Calculated properties

LAK on r2SCAN geometries predicts that an In atom (with a share of the trapped electrons; neighbours O at 2.10, 2.16 and 2.29 Å; nearest metal Ga at 2.80 Å; 1.72 Å from the defect) at an O vacancy holding one H (charge -1; as H on metal; the missing O was bonded to 1 In, 1 Ga and 1 Zn; nearest metals In at 1.7 Å, Ga at 1.8 Å, Zn at 2.1 Å, Zn at 2.8 Å and Ga at 3.1 Å) in a-InGaZnO4 (cooling rate 3 K/ps) (remark: such values missed their lab check, which had only other elements; a learned potential made the glass; metals trap two of the electrons, and in HSE06 such forms are almost never as stable as charge +1) has a C_Q (e²qQ/h) of ¹¹⁵In of -309 MHz and a quadrupolar asymmetry parameter η_Q of 0.37.